We ran DFT (LDA) on CdVI4 [C2/m, no. 12] and found that its largest spin moment on one atom is 2.769 μB.
When the (110) surface of HoAsO4 [I41/amd] (7.5 Å film) is calculated with DFT (PBEsol), the surface energy is 0.65 J/m².
We ran hybrid DFT (HSE06) on substitutional cobalt on the tungsten site in orthorhombic WP2 (on 1 of 12 sublattice sites) (remark: doubtful: it includes the strain energy of another functional's geometry) and found that its substitution energy is 1.74 eV.
We ran AM05 on AgAu5O4 [C2/m] and found that its density of states within about 0.4 eV of the Fermi level is 0.443 states/eV per atom and its energy of mixing from Ag3O2 and Au3O2 in the R-3m structure is -14.63 meV/atom.
We ran DFT (LDA) on a thin film exposing the (010) face of Al2Cu2Ni (approximately 7 Å in thickness, {001}-oriented in the parent tetragonal frame, gallium in place of the outermost aluminum) and found that its density of states within about 0.2 eV of the Fermi level is 0.369 states/eV per atom.
We ran DFT (PBEsol) on the (101) surface of SrCa2Au3 [P4/mmm] (3.4 Å film) and found that its density of states within about 0.2 eV of the Fermi level is 0.678 states/eV per atom.
When a neutral Sb vacancy (5-fold site) in Ca2Rh4InSb3 [P-4m2] (30-atom cell) is calculated with BEEF-vdW, the density of states within about 0.4 eV of the Fermi level is 0.588 states/eV per atom.
When a (10-10) film of Sc3Ru2NiSn3 (about 13 Å thick (on the ordered crystal's own axes), with Ti for the outermost Sc) is calculated with DFT (PBEsol), the mean distance to the nearest neighbour is 2.625 Å, the height between the outermost atoms is 10.79 Å and the distance from a replaced site to the nearest atom of the rest of the film is 2.425 Å.
When the (100) surface plane of In2Sr2O5 [C2/m, no. 12] (9.6 Å thick layer) is calculated with mBEEF, the calculated band gap is 1.82 eV.
We ran PET-OMAD-S (machine-learned potential) on Ge9C [Cm, no. 8] and found that its elastic Debye temperature is 347.3 K.
When substitutional iridium on the ruthenium site in InRuNb6 [Pm-3, no. 200] (on 1 of 4 sublattice sites) is calculated with mBEEF (remark: doubtful: it includes the strain energy of another functional's geometry), the substitution energy is -0.83 eV.
When substitutional gallium on the tin site in SnTl2MgS4 [I-42m, no. 121] (on 1 of 4 sublattice sites) is calculated with hybrid DFT (HSE06), the substitution energy is 0.46 eV.
When substitutional boron on the silicon site (site 3 of 3) in ordered Si0.5Ge0.1Sn0.4 [I-4m2, no. 119] (on 1 of 15 sublattice sites) is calculated with hybrid DFT (HSE06) (remark: doubtful: it includes the strain energy of another functional's geometry), the substitution energy is 1.48 eV.
We ran DFT (LDA) on substitutional boron on the carbon site in ZnC [P-3m1, no. 164] (on 1 of 18 sublattice sites) (remark: doubtful: it includes the strain energy of another functional's geometry) and found that its substitution energy is -0.07 eV.
When Rb2MnSe2 [Ibam] is calculated with HSEsol (remark: not the ground state), the calculated widest gap near the Fermi level is 2.418 eV, the calculated gap between filled and empty levels is 2.418 eV and the largest spin moment on one atom is 4.519 μB.
We ran hybrid DFT (HSE06) on CdZnCu4O8 [F-43m, no. 216] and found that its largest spin moment on one atom is 0.994 μB.
When substitutional tellurium on the selenium site (next to 1 Hf and 2 Ta) in TaHf2TiSe8 [C2/m, no. 12] (on 1 of 24 sublattice sites) is calculated with HSE06+D3(BJ), the density of states within about 0.4 eV of the Fermi level is 0.277 states/eV per atom.
When CuCaCl4 [I4/mcm, no. 140] is calculated with DFT (PBEsol), the volume is 22.0 Å³ per atom.
We ran hybrid DFT (HSE06) on PtZrGe [Pnma, no. 62] and found that its calculated band gap is 0.00 eV.
We ran DFT (PBEsol) on a neutral Al vacancy (next to 8 Al and 1 Fe) in LaFeAl11 [P-1] (26-atom cell) and found that its density of states within about 0.4 eV of the Fermi level is 0.469 states/eV per atom.
We ran DFT (LDA) on the (100) surface plane of InSc2Y3N6 [C2/m, no. 12] (15.0 Å thick layer) and found that its ionization potential is 3.50 eV.
We ran DFT (r2SCAN) on substitutional aluminum on the germanium site in PdPtMgGe [F-43m, no. 216] (on 1 of 8 sublattice sites) and found that its lattice constant a is 6.240 Å, its mean distance from the doped site to its 8 nearest neighbours is 2.652 Å and its change in volume per atom is -0.506 %.
When the neutral lead vacancy (site 2 of 2) in CdPb4S5 [Immm, no. 71] (30-atom supercell, referenced to the pure elements) is calculated with optB88-vdW (remark: doubtful: it includes the strain energy of another functional's geometry), the defect formation energy is 2.66 eV.
We ran vdW-DF-C09 on the neutral carbon vacancy in RuWHfC [P-6m2, no. 187] (periodic cell with 32 atoms) and found that its density of states within about 0.4 eV of the Fermi level is 0.609 states/eV per atom.
When the (11-20) surface plane of GaMn4C2As [P-6m2, no. 187] (4.4 Å thick layer) is calculated with DFT (PBEsol), the net moment is 1.12 μB per atom.
We ran v2-sregTM on Ti5Si3 [P63/mcm] and found that its density of states within about 0.4 eV of the Fermi level is 0.692 states/eV per atom.
When a thin film exposing the (10-10) face of Zn3NiZr2 (around 9 Å in thickness, indices relative to the ordered structure's axes, outermost Zn exchanged for Hg) is calculated with DFT (PBEsol), the density of states within about 0.2 eV of the Fermi level is 0.977 states/eV per atom, the spin polarisation near the Fermi level is -1.11 % and the largest spin moment on one atom is 0.282 μB.
When a neutral tin antisite on the selenium site in SnSSe [C2, no. 5] (36-atom supercell, referenced to the pure elements) is calculated with MS0 (remark: doubtful: it includes the strain energy of another functional's geometry), the defect formation energy is 1.15 eV.
We ran SevenNet-0 (machine-learned potential) on the (10-11) surface plane of Ni7W6 [R-3m, no. 166] (8.0 Å thick layer) and found that its surface energy is 3.15 J/m².
We ran DFT (r2SCAN) on Sb substituting for Te (site 2 of 6) in Hg7SeTe6 [Cm] (1 in 18) and found that its lattice constant a is 7.987 Å, its lattice constant b is 4.608 Å, its lattice constant c is 26.40 Å, its mean distance from the doped site to its 4 nearest neighbours is 2.724 Å and its change in volume per atom is -0.293 %.
We ran PBE0 on Au substituting for Ta in Ba2LaTaO6 [R-3] (1 in 4) and found that its calculated widest gap near the Fermi level is 4.237 eV and its calculated gap between filled and empty levels is 4.237 eV.
When a (10-10) film of Hf2AlB6 (about 9 Å thick ({11-20} on the underlying hexagonal axes), with Ti for the outermost Hf) is calculated with DFT (r2SCAN), the density of states within about 0.2 eV of the Fermi level is 0.416 states/eV per atom.